When S substituting for Se (next to 1 Cr and 2 V) in V3CrSe8 in R-3m (1 in 16) is calculated with rVV10, the electronic density of states near the Fermi level (within about 0.4 eV) is 0.634 states/eV per atom, the spin polarization P close to the Fermi level is -13.32 %, the total magnetization of the cell is 4.6 μB and the maximum atom-resolved spin moment is 2.262 μB.

When a neutral Ba vacancy in Ba2AuAg3Sn4 in P-4m2 (30-atom cell) is calculated with HSE06, the electronic density of states near the Fermi level (within about 0.4 eV) is 0.431 states/eV per atom.

When Ge2 Pt1 Ti6 in #189 is calculated with optPBE-vdW, the electronic density of states near the Fermi level (within about 0.4 eV) is 1.052 states/eV per atom.

When a neutral gallium vacancy defect in Ga1 Ge7 Ti4 in #5 (supercell of 48 atoms) is calculated with HSE06, the electronic density of states near the Fermi level (within about 0.4 eV) is 0.281 states/eV per atom.

When tantalum-site manganese (site 3 of 3) in C6 Hf1 Ta5 in #12 (sublattice concentration 1/15) is calculated with PBEsol, the electronic density of states near the Fermi level (within about 0.4 eV) is 0.315 states/eV per atom, the spin polarization P close to the Fermi level is 4.04 %, the total magnetization of the cell is 2.501 μB and the maximum atom-resolved spin moment is 2.326 μB.

When P substituting for O (site 8 of 8) in HfNbTi2O8 in Pmm2 (1 in 16) is calculated with r2SCAN+D3(BJ), the electronic density of states near the Fermi level (within about 0.4 eV) is 0.251 states/eV per atom.

When chromium-site germanium (12-fold site) in C6 Cr23 in #225 (sublattice concentration 1/23) is calculated with r2SCAN+rVV10, the electronic density of states near the Fermi level (within about 0.4 eV) is 0.738 states/eV per atom.

When Al6 Ir1 Rh5 in #12 is calculated with HSE06, the electronic density of states near the Fermi level (within about 0.4 eV) is 0.214 states/eV per atom.